Computed values

Within r2SCAN, Ga₅InN₆ (space group P2/m) is found to have a mean atomic volume of 10 Å³/atom.